DFT results

Within DD-PBE0 on HSE06 geometries, a pair made of Hf incorporated on the Zr sublattice and a native O interstitial in baddeleyite (zirconium dioxide) (charge +1, spin 1/2, about C1 symmetry, nucleus: Zr with 8 O at 2.10 to 2.30 Å, 2.19 Å from the atom with the most spin) (remark: this charge is never the stable one; the isotropic part is numerically unsure by about 3 MHz; the isotropic part lacks core polarization) is found to have a ⁹¹Zr isotropic hyperfine coupling constant of 8.65 MHz.